{"compound": "MgGaTeIBr", "space_group": "R3m", "method": "r²SCAN+rVV10", "shear modulus of elasticity [GPa]": 13, "Young's modulus [GPa]": 33}
{"compound": "MgCdTeSe", "space_group": "R3m", "method": "hybrid DFT (HSE06)", "calculated direct gap Eg^dir [eV]": 1.83}
{"compound": "TiO2", "space_group": "Pmmn", "method": "B3LYP", "calculated direct gap Eg^dir [eV]": 4.90, "density [g/cm3]": 3.43, "experimental value": "TiO2 (anatase, I41/amd): smallest direct gap = 3.5 eV; TiO2 (rutile, P42/mnm): density = 4260 kg/m³ (298 K)"}
{"compound": "Ir3Bi2S2", "space_group": "R-3m", "method": "r²SCAN, intrinsic part, bands filled at 300 K", "r2SCAN SHC [ħ/e S/cm]": 521, "σSH (r2SCAN, spin ∥ spin current) [ħ/e S/cm]": 546}
{"compound": "Ba3LaPd3Si20", "space_group": "Pm-3n", "method": "DFT (r2SCAN)", "total magnetic moment per atom [μB per atom]": 0.0}
{"compound": "Be5PoTe4", "space_group": "I-4", "method": "hybrid DFT (HSE06)", "calculated electronic band gap [eV]": 2.5}
{"compound": "Ba4As2Se", "space_group": "I-42d", "system": "temperature: 600, bands: hse06, carriers: holes, doping: 19", "method": "AMSET without the carriers' screening of phonons (r²SCAN's bands fitted to HSE06's, with spin-orbit coupling)", "AMSET thermopower at 600 K for 10¹⁹ cm⁻³ hole doping [μV K⁻¹]": 413, "AMSET power factor S²σ at optimal hole doping at 600 K [μW/(cm K²)]": 3.0, "(S²σ)_max for hole doping along the highest-PF axis (AMSET, T = 600 K) [μW/(cm K²)]": 3.0, "best-to-worst-axis S²σ ratio at 600 K from AMSET, at the hole concentration that maximises the best-axis S²σ": 1.0, "ZT_max (p-type, T = 600 K, κph assumed)": 0.17}
{"compound": "Be4VS5", "space_group": "P3m1", "method": "r²SCAN+rVV10", "V/N [Å³/atom]": 15}